Compound  System  Theory  Remark  Result
perovskite (SrTiO3)_8 containing 3 Sr-site La and 3 Ti-site Al  one quasi-random atomic arrangement, lattice vectors frozen at their stress-free values, symmetry P1, pseudo-cubic axes a, b, c from shortest to longest, one domain at 0 K  r2SCAN+rVV10 with PBEsol's Born charges and ε∞  this method missed its lab check; omits the quantum motion that keeps real SrTiO3 non-polar  average total (electronic + ionic) dielectric constant 79.1; static relative permittivity along the a axis 81.3; total (electronic + ionic) dielectric constant along b 113; static permittivity εc 43.1
polar Pca2₁ phase of Hf0.25Zr0.75O2 with 3.12 cat.% Ce  stress-free, Zr24Hf7CeO64 SQS supercell, one configuration  r2SCAN meta-GGA  -  mean static dielectric constant at fixed strain 25.5; static relative permittivity εr along the long axis a at constant strain 21.8; ε22(0), electronic plus ionic, at fixed strain 27.5; static dielectric constant along the polar c axis at fixed strain 27.1
anatase TiO2 co-doped with 2 Sc on Ti and 2 F on O sites per 8 formula units  energetically most favorable arrangement found, stress-free cell (C2/m), referred to ideal anatase axes with a ≤ b, mechanically clamped single-domain response at 0 K  r2SCAN+rVV10 with PBEsol's Born charges and ε∞  this method missed its lab check  average total (electronic + ionic) dielectric constant 32.7; static relative permittivity along the a axis 39.1; total (electronic + ionic) dielectric constant along b 41.4; static permittivity εc 17.5
ZrO2:Cd (3.12 cat%) in the monoclinic P21/c phase with compensating V_O on 1.56% of sites  stress-free, Zr31CdO63 SQS supercell, one configuration  GGA-PBEsol  -  mean static dielectric constant at fixed strain 20.4; lowest principal static κ at fixed strain 16.9; intermediate principal static κ at fixed strain 21.5; largest principal static dielectric constant at fixed strain 22.9